Computed values

1. bare TiN(100), surface Ti atom (bonded to 5 N, and to Cl of the adsorbate; level with the adsorbate-free surface's top heavy atom; one of 5 alike) beside the adsorbed product of the step MoCl5 → MoCl4* + Cl*, coverage 0.86 per nm²: RPBE ΔSCF on r²SCAN+rVV10 geometries (remark: its lab check passed, but had no case like this; the product may have lower forms) ΔBE(Ti 2p3/2) vs. the substrate peak 0.04 eV
2. clean (001) face of TiSi₂ in the C54 structure, surface Ti atom (bonded to 8 Si, and to O of the adsorbate; level with the adsorbate-free surface's top heavy atom) beside intact adsorbed EtOH, adsorbed at a surface density of 0.64 × 10¹⁴ per cm²: PBEsol ΔSCF on r²SCAN+rVV10 geometries (remark: its lab check passed, but had no case like this; the thin slab distorts; the surface is metastable, as it has a lower form) ΔBE(Ti 2p3/2) vs. the substrate peak 0.67 eV